| Compound | Symmetry | Functional | Remark | Lowest plasmon resonance energy (max-conductivity or avg. polarization) [eV] |
|---|---|---|---|---|
| BaGe | Cmcm | r2SCAN+rVV10, for the best-conducting or the mean polarisation | - | 9.45 |
| Mg2IrSn2 | I41/amd | r2SCAN, for the best-conducting or the mean polarisation | above a zero of ε1 at 1.52 eV that is too damped to count | 14.70 |
| CuBi | Pmma | r2SCAN, for the best-conducting or the mean polarisation | - | 13.38 |
| Co2Se2ICl | Pmm2 | r2SCAN+rVV10, for the best-conducting or the mean polarisation | - | 21.76 |